{"formula": "bond cleavage in N2O* yielding NO* and N* on the (111) facet of Ir after preadsorption of 1.9 C5H4Et per nm²", "case": "supercell area of 1.61 nm²", "xc": "optB88-vdW//rev-vdW-DF2", "remark": "the same calculation in rev-vdW-DF2 missed its lab check on clean surfaces' barriers; the layer rearranges into a lower form than its reference", "reverse activation barrier from the separately adsorbed products [eV]": 1.58}
{"formula": "interstitial chlorine in amorphous indium gallium zinc oxide (In:Ga:Zn = 1:1:2)", "case": "charge -1, as a chloride ion, with Cl bonded to Zn at 2.34 Å, Zn at 2.38 Å", "xc": "r²SCAN", "remark": "a learned potential made the glass", "highest harmonic wavenumber of the defect's atoms, with the host held [cm-1]": 254, "Bader charge of that Cl [e]": -0.65}
{"formula": "reaction 2 [RuF5]2(g) + 16 SiH3Cl(g) → Ru4Si3(s) + 5 SiF4(g) + 8 SiCl2(g) + 24 H2(g)", "xc": "optB88-vdW//rev-vdW-DF2", "remark": "this method missed its lab check, putting depositions too far uphill", "electronic reaction energy [eV]": -31.92}
{"formula": "HfO4Zr", "sg": "#7", "case": "Ti-Y pair (Ti_{Hf}–Y_{Hf}), polar orthorhombic phase, Hf and Zr in alternate (001) planes, charge 0, spin 1/2, about C1 symmetry, nucleus: Zr with 7 O at 2.03 to 2.29 Å, 2.27 Å from the atom with the most spin", "xc": "PBEsol on HSE06 geometries", "remark": "hardly checked against measurements for such a metal; a lower, rearranged state exists; the isotropic part is numerically unsure by about 3 MHz; the isotropic part lacks core polarization", "isotropic ⁹¹Zr hyperfine coupling a [MHz]": 5.36}
{"formula": "amorphous In-Zn-O with In:Zn = 1:2", "case": "O atom (bonded to 2 In and 2 Zn at 1.90 to 2.17 Å), defect-free quenched configuration #4", "xc": "HSE06 on r2SCAN geometries", "remark": "such values missed their lab check; a learned potential made the glass", "quadrupole coupling C_Q of ¹⁷O [MHz]": -2.17}
{"formula": "hexagonal La2O3", "sg": "P-3m1", "case": "B on La's site", "xc": "r2SCAN with HSE06 band edges", "remark": "r2SCAN misplaces the host's 4f levels; the carriers may be the host's own; a charge may not be stable; the host's gap may be too narrow; the carriers probably lie mostly on the host's atoms", "transition level above valence band (+3/+2) [eV]": 0.73, "transition level below conduction band (+3/+2) [eV]": 4.55, "transition level above valence band (+2/0) [eV]": 1.20, "transition level below conduction band (+2/0) [eV]": 4.08}
{"formula": "cubic AsGa", "case": "substitutional Cr on the Ga site (Cr_{Ga}), charge state 0, 3 unpaired spins", "xc": "PBEsol", "remark": "rough, as its electronic state depends on the k-points", "distance from Cr to As (the 4 nearest As) [Å]": 2.41, "stretching force constant between Cr and As (the 4 nearest As) [eV/Å²]": 6.6}
{"formula": "ZnO(10-10) (wurtzite, hydroxylated, terminal OH 3.0/nm², bridging OH 3.0/nm², H2O 3.0/nm²)", "case": "band of the Zn-O stretch of OH2 bonded to Zn (mixed with the antisymmetric Zn-O stretch of OH bonded to three Zn; 4 modes per cell), 1.3 nm² surface cell", "xc": "PBEsol", "remark": "such values missed their lab check in r2SCAN+rVV10", "harmonic wavenumber (intensity-weighted mean) [cm-1]": 395}
{"formula": "pristine monoclinic HfO2(-111)", "case": "N atom (bonded to 2 C and Zr, and to Hf of the surface; one of 2 alike) of intact adsorbed Zr(NMe2)4, 0.76 nm⁻² coverage", "xc": "r2SCAN+rVV10", "bond length N-C [Å]": 1.46, "bond length N-Zr [Å]": 2.25, "bond length N-Hf (to the surface) [Å]": 2.28, "height above the adsorbate-free surface's top heavy atom [Å]": 1.4}
{"formula": "α-cristobalite SiO2(101) slab bearing 4.9 single silanols (≡Si-OH) per square nanometer of surface", "case": "band of the Si-O stretch of OH bonded to Ru and Si (mixed with the bend of CH bonded to two C and Ru; one mode per cell) at the reacting site after the step O-H* + RuCp2 → O-Ru(C5H5)* + CpH, 1.6 nm² surface cell", "xc": "r2SCAN+rVV10", "remark": "not checked against measurements; the product may have lower forms", "infrared intensity (per cell, field normal to the surface) [km/mol]": 66}
{"formula": "an O vacancy with added 2 H near the interface of Al2O3 on GaN(0001)", "case": "2.7 Å into the amorphous Al2O3 from interface 1, the Ga face, (0001), of GaN against Al2O3", "xc": "r²SCAN", "remark": "one site in one model; includes a wider rearrangement of the stack; a lower structure may be missing; not checked against measurements", "binding energy (positive if bound) relative to 2 separate atoms of interstitial H 5.1 Å into the amorphous Al2O3 (Fermi level at mid-gap of GaN) [eV]": -3.09, "binding energy (positive if bound) relative to 2 separate atoms of interstitial H 5.1 Å into the amorphous Al2O3 (Fermi level at the CBM of GaN) [eV]": 0.64}
{"formula": "reaction SiHCl3* → SiHCl2* + Cl* on Si-terminated PtSi(011) (axes b < a < c) precovered with 6.3 Cl per nm²", "case": "supercell area of 1.58 nm²", "xc": "optB88-vdW//rev-vdW-DF2", "remark": "the same calculation in rev-vdW-DF2 missed its lab check on clean surfaces' barriers; the barrier may be too high, as the path starts above the reactants' lowest state; the surface itself rearranges", "activation barrier from the adsorbed reactant [eV]": 2.35, "energy of the transition state relative to the gas-phase reactant [eV]": 1.90}
{"formula": "Nb(N(CH3)2)5 + CH3 → Nb(CH3NCH2)(N(CH3)2)4 + CH4 in the gas phase", "xc": "ωB97M-V//ωB97X-D3(BJ)", "Eckart tunneling factor at the highest transition state (100 °C)": 3.6, "Eckart tunneling factor at the highest transition state (200 °C)": 2.2, "Eckart tunneling factor at the highest transition state (300 °C)": 1.7, "Eckart tunneling factor at the highest transition state (400 °C)": 1.5}
{"formula": "amorphous In-Zn-O with In:Zn = 5:1", "case": "In atom (neighbours O at 2.10, 2.16, 2.19 and 2.20 Å; nearest metal In at 3.16 Å; 1.99 Å from the defect) with the most spin in its sphere at an O vacancy with one H 2.6 Å away (charge 0; as H on metal; the missing O was bonded to 3 In; the metals nearest to the vacant site are In at 2.0 Å, In at 2.1 Å, In at 2.3 Å, Zn at 3.3 Å and Zn at 3.3 Å)", "xc": "HSE06 on r2SCAN geometries", "remark": "not checked against measurements; a learned potential made the glass; it may ionize in a larger cell; this method's Ga and In couplings were 30 to 70% too small in two measured radicals; the isotropic part lacks core polarization; this form is never the stable one in HSE06", "isotropic ¹¹⁵In hyperfine coupling [MHz]": 3666, "principal ¹¹⁵In hyperfine value (smallest in size) [MHz]": 3589, "principal ¹¹⁵In hyperfine value (middle in size) [MHz]": 3593, "principal ¹¹⁵In hyperfine value (largest in size) [MHz]": 3818}
{"formula": "F/Mo(110) at a coverage of 4.8 atoms/nm²", "case": "recoil ejection of F from the surface, F recoil perpendicular to and away from the surface, outermost site, 3 F–Mo surface bonds, cell area 0.84 nm², 0 K", "xc": "r2SCAN+rVV10 on r2SCAN geometries", "remark": "the same calculation in r2SCAN missed its lab check on differences between elements' cohesive energies", "frozen-atom removal energy (to take neutral F far away with every atom frozen) [eV]": 5.39}
{"formula": "gaseous Si(vinyl)Cl3", "case": "name: trichloro(vinyl)silane", "xc": "G0W0@ωB97X-D3(BJ)//ωB97X-D3(BJ)", "remark": "not checked against measurements", "binding energy of occupied level 13 (counted from the highest, with levels of like energy grouped) [eV]": 24.9, "binding energy of occupied level 14 (counted from the highest, with levels of like energy grouped) [eV]": 25.4, "binding energy of occupied level 15 (counted from the highest, with levels of like energy grouped) [eV]": 26.4}
{"formula": "aqueous-phase reaction between H2O2 and Si(OH)2(NHSiH3)(CH2SiH3) forming SiH3(NH2) and Si(OH)2(OOH)(CH2SiH3)", "case": "pure water as a continuum only, non-dissociated solutes at 1 mol/L", "xc": "ωB97M-V/C-PCM//B3LYP-D4", "remark": "checked against only a few measurements", "Gibbs energy of reaction at 25 °C [kJ/mol]": -20.3}
{"formula": "amorphous In-Ga-O with In:Ga = 3:1", "case": "Ga atom (neighbours O at 1.80, 1.84, 1.84 and 1.94 Å; nearest metal Ga at 3.29 Å; 2.43 Å from the defect) at interstitial H (charge +1; as a hydroxyl; nearest metals Ga at 2.4 Å, In at 2.6 Å, In at 2.7 Å, In at 3.4 Å and In at 3.6 Å)", "xc": "HSE06 on r2SCAN geometries", "remark": "such values missed their lab check; a learned potential made the glass", "quadrupole coupling C_Q of ⁷¹Ga [MHz]": 23.5, "field-gradient asymmetry η": 0.88}
{"formula": "TiO2/HfO2 superlattice (anatase structure, (001) orientation)", "case": "5 and 1 cation planes in alternation, zero stress, C2 structure, anatase (ideal cell) axes with a ≤ b", "xc": "r2SCAN+rVV10", "remark": "not checked against measurements", "lattice constant a [Å]": 3.811, "lattice constant b [Å]": 3.811, "lattice constant c [Å]": 9.697, "volume per formula unit [Å³]": 35.20}
{"formula": "clean β-Si3N4(0001) surface", "case": "reacted C2H6 (split into C2H5 (on Si) and H (on N)), 0.67 nm⁻² coverage", "xc": "r2SCAN on r2SCAN+rVV10 geometries", "remark": "the surface is metastable, as it has a lower form; other products may be lower", "shift of the vacuum level by the adsorbate (relative to the adsorbate-free surface) [eV]": -0.25}
{"formula": "an O vacancy with added N near the interface of amorphous Al2O3 on amorphous InGaZn4O7", "case": "6.4 Å into the amorphous InGaZn4O7 from interface 1", "xc": "HSE06", "remark": "one site in one model; a lower structure may be missing; the passivant doesn't stay bonded at the defect; a nearby site is lower; a lower state of another sort isn't counted; includes a wider rearrangement of the stack; not checked against measurements", "passivation reaction energy (negative if exothermic) exchanging atoms with N2 molecules (Fermi level at mid-gap of amorphous InGaZn4O7) [eV]": 1.99}
{"formula": "diamond (C)", "case": "Al-B pair (Al_{C}–B_{C}), charge +1, spin 1/2, about Cs symmetry, nucleus: Al with 3 C at 1.80 to 1.84 Å and 1 B at 1.92 Å, part of the defect, 1.84 Å from the atom with the most spin", "xc": "HSE06", "remark": "probably depends on the cell's size; the isotropic part lacks core polarization", "isotropic ²⁷Al hyperfine coupling a [MHz]": -63.8, "axial ²⁷Al hyperfine coupling b (A∥ = a + 2b) [MHz]": 19.0}
{"formula": "MgSiO3 glass", "case": "one triplet O2 molecule, at one cell's bottleneck, in a ring of 2 Mg, 4 Si and 6 O atoms, centred 1.97 Å from the nearest atom of the undisturbed glass, closest contact O to O 2.25 Å", "xc": "rev-vdW-DF2 on r2SCAN+rVV10 geometries", "remark": "not checked against measurements; a learned potential made the glass; bonds of the glass change; the search can miss sites where the gas takes an electron or reacts; a lower path may be missing", "barrier to permeation (highest point of the easiest path through the glass, relative to the free gas) [eV]": 2.76, "barrier to diffusion (highest point of the easiest path through the glass, relative to the lowest site) [eV]": 2.28}
{"formula": "Si2Ti", "sg": "#70", "case": "unsupported (111) film with a thickness of 1.24 nm, made, a < b < c setting, 20 atomic layers, Si-terminated on both faces with the cut 0.28 Å above the next Si layer, ordered H adlayer of 4.4 atoms/nm² on the top face", "xc": "RPBE on rescaled r2SCAN geometries", "remark": "this method missed its lab check on elements' work functions", "work function (mean of the top and bottom faces) [eV]": 4.66}